Simulation summary

- TiSiO4 (Cmmm): revTPSS harmonic mean of the directional hole effective masses 1.721 m_e
- AgRbO (I4/mmm), -1.5% biaxial strain in (001), no Poisson relaxation: DFT (PBEsol) (remark: doubtful) harmonic mean of the directional hole effective masses 3.381 m_e
- Hf2CaBaO6 (P4/mmm), in the unit cell of BaSrHf2O6: rev-vdW-DF2 (remark: doubtful) harmonic mean of the directional hole effective masses 1.266 m_e
- Ti2CaSrO6 (P4mm), in the unit cell of SrPbTi2O6: PW91 harmonic mean of the directional hole effective masses 1.462 m_e
- CdB2ZrO6 (R-3), +2% biaxial strain in the (0001) plane: DFT (PBE) harmonic mean of the directional hole effective masses 1.253 m_e, E(ε) − E(0) 6.817 meV atom⁻¹, average in-plane stress (tensile positive) 5.041 GPa
- TiRuTe (F-43m), +4.5% biaxial strain in the (111) plane, other dimensions held: DFT (r2SCAN) harmonic mean of the directional hole effective masses 0.508 m_e, E(ε) − E(0) 72.98 meV atom⁻¹, average in-plane stress (tensile positive) 12.49 GPa
- Cs4CdPb3Br12 (Im-3m), +2.4% biaxial strain in the (001) plane, other dimensions held: DFT (r2SCAN) (remark: doubtful) harmonic mean of the directional hole effective masses 0.351 m_e
- KY2CuS4 (Cmcm), +0.5% biaxial strain in the (001) plane: DFT (PBE) (remark: doubtful: the differences between the cells may be largely numerical noise or rounding) harmonic mean of the directional hole effective masses 0.651 m_e
- Ti2Mg3O7 (Cmc21), +1.2% biaxial strain parallel to (001): DFT (PBEsol) harmonic mean of the directional hole effective masses 1.012 m_e, E(ε) − E(0) 2.408 meV atom⁻¹, average in-plane stress (tensile positive) 3.435 GPa
- HfSr2Si2O8 (P4bm): DFT (PBE) (remark: doubtful) harmonic mean of the directional hole effective masses 7.509 m_e
- Na2HCl (R-3m): PBE+D2 harmonic mean of the directional hole effective masses 2.340 m_e
- PbMg2SeTe2 (Imm2): DFT (LDA) (remark: doubtful) harmonic mean of the directional hole effective masses 0.877 m_e
- LiAuI4 (P21/c): PBE+D3(BJ) harmonic mean of the directional hole effective masses 0.993 m_e
- rock-salt NaBr (Fm-3m), -3.6% biaxial strain in the (001) plane, other dimensions held: DFT (PBEsol) harmonic mean of the directional hole effective masses 0.886 m_e, average in-plane stress (tensile positive) -2.579 GPa
- Li2TaNbSe6 (R3): DFT (PBEsol) harmonic mean of the directional hole effective masses 0.452 m_e
- Ag3Na3Tl2Se4 (Cm): DFT (r2SCAN) (remark: doubtful) harmonic mean of the directional hole effective masses 0.873 m_e
- Cs2AgBiBr6 (Fm-3m), -1.5% uniaxial strain along [111]: DFT (PBEsol) harmonic mean of the directional hole effective masses 0.345 m_e, E(ε) − E(0) 0.510 meV atom⁻¹, σ_uniaxial (tensile > 0) -0.302 GPa
- AlScY2O6 (R-3): DFT (PBEsol) harmonic mean of the directional hole effective masses 0.969 m_e
- Zn6SeTe5 (P3m1), -1% strain applied along the [1-100] axis: vdW-DF-cx harmonic mean of the directional hole effective masses 0.248 m_e, E(ε) − E(0) 0.567 meV atom⁻¹, σ_uniaxial (tensile > 0) -0.611 GPa
- CdSnSi2O6 (C2/c): DFT (LDA) harmonic mean of the directional hole effective masses 1.310 m_e
- pyrochlore Mn2Y2O7: r2SCAN+rVV10 harmonic mean of the directional hole effective masses 1.807 m_e, largest local spin magnetic moment μ_spin 2.564 μ_B
- LiOH (P4/nmm): r2SCAN+D3(BJ) harmonic mean of the directional hole effective masses 1.838 m_e
- Al3PAs2 (Cm): DFT (PBEsol) harmonic mean of the directional hole effective masses 0.268 m_e, energy difference ΔE with respect to the Imm2 ordered configuration 1.792 meV atom⁻¹
- ordered AlAs0.5Sb0.5 (Pmn21): PBE+D3(BJ) harmonic mean of the directional hole effective masses 0.338 m_e
- spinel Ga2MgO4, +2% biaxial strain parallel to (001): DFT (PBE) (remark: doubtful) harmonic mean of the directional hole effective masses 1.473 m_e
- AlBiO3 (R3m), +1.5% [11-20] uniaxial strain, lateral dimensions fixed: AM05 harmonic mean of the directional hole effective masses 1.380 m_e
- ScIn2GaO6 (R3), +2% uniaxial strain along [1-100]: DFT (LDA) (remark: doubtful) harmonic mean of the directional hole effective masses 1.950 m_e
- SnCO4 (C2/m): DFT (PBEsol) (remark: doubtful) harmonic mean of the directional hole effective masses 2.256 m_e
- TaPb2AlO6 (Fm-3m), in the unit cell of ScPb2TaO6: DFT (r2SCAN) (remark: doubtful) harmonic mean of the directional hole effective masses 0.801 m_e
- Ti3Sr2BaO9 (P4/mmm), +1.5% strain applied along the [110] axis: LAK harmonic mean of the directional hole effective masses 1.219 m_e
- GeO2 (C2221): DFT (PBEsol) (remark: doubtful) harmonic mean of the directional hole effective masses 4.243 m_e
- MnCdSeTe (R3m), FM: DFT (r2SCAN) harmonic mean of the directional hole effective masses 0.215 m_e, largest local spin magnetic moment μ_spin 4.369 μ_B